DFT results

Fr6BaCl8 (space group Fm-3m)
functional: r2SCAN+rVV10
Vzz(Fr): 9.41 ×10²¹ V/m²
electric field gradient asymmetry η at the francium nucleus: 0.79
Vzz(Ba): 0.00 ×10²¹ V/m²

tetragonal Ce-Pd-Ga compound Ce₂PdGa₁₀ (space group I4/mmm)
functional: DFT-r2SCAN
mean Bader effective charge QB of Ce: 1.44 e
mean Bader effective charge QB of Pd: -0.94 e
mean Bader effective charge QB of Ga: -0.19 e

tetragonal Ba-Sr-Ca-Zn compound BaSrCaZn (space group P4mm)
functional: DFT-r2SCAN
Ba 5p orbital occupancy per atom: 6.0
occupied Ba 5p band centre relative to EF: -14.55 eV
Zn 3d orbital occupancy per atom: 10
occupied Zn 3d band centre relative to EF: -7.11 eV

Mg2Co5B4 (space group Fmmm)
functional: DFT-r2SCAN
reflectance (λ = 450 nm): 44 %
reflectance (λ = 550 nm): 48 %
reflectance (λ = 633 nm): 51 %
reflectance (λ = 650 nm): 51 %